Simulation summary

crystal, space group, case, method, density of states within about 0.4 eV of the Fermi energy [states/eV per atom]
titanium germanide Ti₃Ge, "Pm3̄n, cubic", "antimony substituting for germanium, 1 in every 8 substituted", r2SCAN meta-GGA, 1.329